Q: What does PBE give for the (010) surface of TaNb₂C₃ (Immm, No. 71) (thickness t = 4.5 Å) (remark: doubtful: the k-mesh, or the interpolation on it, may be too coarse)?
A: The density of states within about 0.2 eV of the Fermi level is 0.371 states/eV per atom.

Task: estimate the r²SCAN+rVV10 result for Ge4SOSeTe (Pm) (remark: doubtful: the cell and its end members may not have kept one structure).
Answer: energy of mixing from Ge4S2SeTe and Ge4O2SeTe in the Pm structure 27.71 meV/atom

Task: estimate the PBE result for a Bi(Hf) center in HfNbO₄ (P-4m2, No. 115) (substitution level 1/4) (remark: doubtful).
Answer: density of states within about 0.4 eV of the Fermi level 0.206 states/eV per atom

Q: What does PET-OMAD-S (machine-learned potential) give for the (100) surface of FeB-type TiSi (Pnma) (9.7 Å film)?
A: The surface energy is 2.5 J/m2.